perovskite SrTiO3 with 6 Ba for Sr and 6 Zr for Ti in 8 formula units, one quasi-random cell, stress-free, space group Cm, pseudocubic axes a ≤ b ≤ c, single domain at 0 K and fixed strain / DFT (PBEsol) (remark: the same calculation in r2SCAN+rVV10 missed its lab check; the cell is polar, so this may be a frozen ferroelectric's response; omits the quantum motion that keeps real SrTiO3 non-polar) / lowest principal static permittivity: 48.4 / middle principal static permittivity: 82.4 / highest principal static permittivity: 100